Computed values

[DFT-r2SCAN] KSrZr2O6 (P4/mmm): electronic density of states near the Fermi level (within about 0.2 eV) = 0.553 states/eV per atom
[DFT-r2SCAN] CdGa2Se2 (R-3m): orientationally averaged effective hole mass (harmonic average) = 0.540 m_0, G_VRH = 9.70 GPa, Young's modulus E in the Hill approximation = 25.02 GPa, Hill-averaged Poisson ratio = 0.290
[rVV10] Nb2SnSSe5 (P3m1): electronic density of states near the Fermi level (within about 0.2 eV) = 0.580 states/eV per atom, G_VRH = 22.87 GPa, Young's modulus E in the Hill approximation = 57.67 GPa, elastic stiffness c11 = 115.4 GPa, elastic stiffness c12 = 29.09 GPa, elastic stiffness c13 = 15.70 GPa
[DFT-HSE06] CdCu2GeTeSe3 (Cm): conduction-band effective mass = 0.09 m_0